Simulation summary

Compound & Symmetry & System & Functional & Remark & Result \\
\hline
attack of HF(aq) that breaks the Si–N bond of Si(NH2)2F-NHSiH3 (a cluster representing silicon nitride) & - & 1 further explicit water, etchant at 1 mol/L, associative path & PBE0-D3(BJ)/SMD//B3LYP-D4 & this method missed its lab check & Gibbs free energy of the product complex relative to the separated reactants at 25 °C -75.8 kJ mol⁻¹ \\
loss of NH3 from W(CO)(NH3) to give W(CO) in the gas phase & - & - & r2SCAN-D4//ωB97X-D3(BJ) & not checked against measurements; a ground state's spin is unsure & BDE at 0 K 1.06 eV \\
CuAu-ordered GaAlAs2 & P-4m2 & Se incorporated on the As sublattice, an ordered alloy & HSE06 hybrid DFT & this method missed its lab check & most positive stable charge 1 e; q_min (lowest stable charge state) 0.00 e \\
SiF2CH3 adsorbed on Si-terminated CoSi2(111) & - & - & rev-vdW-DF2 & this method missed its lab check & formation energy ΔE_f with respect to gaseous CH4, SiH4, HF and H2 -3.20 eV \\
InGaZnO4 in the amorphous state & - & O atom (neighbours Ga at 1.87 Å (which has 4 O), Zn at 1.93 Å (4 O), In at 2.08 Å (5 O); 2.76 Å from the defect) at an O vacancy (charge +2; the missing O was bonded to 2 In and 1 Zn; nearest metals Zn at 2.0 Å, In at 2.1 Å, In at 2.3 Å, Zn at 2.7 Å and Zn at 3.1 Å), 1 eV broadening, energy scale calibrated to ZnO's measured peak & LAK with a full core hole on r2SCAN geometries & such values missed their lab check; a learned potential made the glass & O K-edge onset energy (σ = 0.25 Mb) 531.93 eV; O K-edge XAS centroid (528–548 eV) 538.44 eV; position of the 1st of 3 absorption peaks at the O K edge 533.8 eV; O K-edge XAS peak position (peak 2 of 3) 536.1 eV; position of the 3rd of 3 oxygen K-edge X-ray absorption peaks 545.5 eV \\
amorphous SiO2 with 4.1×10¹⁴ OH/cm² & - & reaction O-H* + Ru(EtCp)2 → O-Ru(EtCp)* + EtCpH (Ru(EtCp)2 = bis(ethylcyclopentadienyl)ruthenium) at a full inhibitor layer of methanesulfonic acid (bound by MeSO3H + OH* → CH3SO3* + H2O; 3.4 per nm²), 1.45 nm² cell & r2SCAN+rVV10 & not checked against measurements; one patch of a glass that a learned potential made; the slab has a lower form & ΔE, separated reactants → separated products 1.71 eV \\
cyclo[CCHCHCH(O)CHCH]* on Mo(110) & - & - & RPBE//rev-vdW-DF2 & the same calculation in rev-vdW-DF2 missed its lab check & formation energy E_f with respect to gaseous H2O, CH4 and H2 7.30 eV \\
Si in place of one Rh atom 0.8 Å below the Si-terminated MnP-type RhSi(011) surface & - & axes b < a < c & RPBE on rescaled rev-vdW-DF2 geometries & the same calculation in rev-vdW-DF2 missed its lab check on pure metals; metastable, as a structure with a displaced host atom lies lower; reference state: a whole plane shifted sideways, so it may depend on the slab's size & E_segr from a like site at 3.3 Å depth to this site (negative if exothermic) -0.40 eV \\
W & Im-3m & Al on W's site at the 1/2⟨111⟩ screw dislocation, Burgers vector 1/2⟨111⟩, line along ⟨111⟩, one defect per 8.2 Å of line & r2SCAN on PBEsol geometries & this method missed its lab check & dislocation binding energy E_b (E_b > 0 means attraction) 0.53 eV \\
BaZnGe & P63/mmc & r2SCAN structure & r2SCAN meta-GGA & - & (ρ₀λ)_a, constant mean free path 57.0 ×10⁻¹⁶ Ω m²; c-axis ρ₀λ figure of merit in the constant-mean-free-path approximation 137 ×10⁻¹⁶ Ω m²; ρλ (constant λ, from direction-averaged σ) 70.8 ×10⁻¹⁶ Ω m² \\
amorphous Al2O3 with 7.2 OH per nm² & - & reaction O-H* + MoO2Cl2 → O-MoO2Cl* + HCl at a full inhibitor layer of butyltrihydroxysilane (bound by Si(nBu)(OH)3 + OH* → SiC4H11O3* + H2O; 3.6 per nm²), 1.11 nm² cell, gas at 10 Pa & transition-state theory on r2SCAN+rVV10 & not checked against measurements; from a constrained structure, not a true saddle; one patch of a glass that a learned potential made; the separated products may be too high; the slab has a lower form; with estimated vibrations & log₁₀ of the net reaction rate per surface site (s⁻¹) at 250 °C, side reactions ignored -2.8; log₁₀ of the net reaction rate per surface site (s⁻¹) at 400 °C, side reactions ignored -2.2; log₁₀ of the net reaction rate per surface site (s⁻¹) at 550 °C, side reactions ignored -1.8 \\
zinc blende SiC & - & F incorporated on the C sublattice, in its lowest form at each charge & r2SCAN meta-GGA & not checked against measurements & double donor level (2+/+) above E_v 0.84 eV; pressure coefficient of the (+2/+1) transition level relative to the valence band maximum -4 meV/GPa; ∂(E_CBM − ε(+2/+1))/∂P 2 meV/GPa \\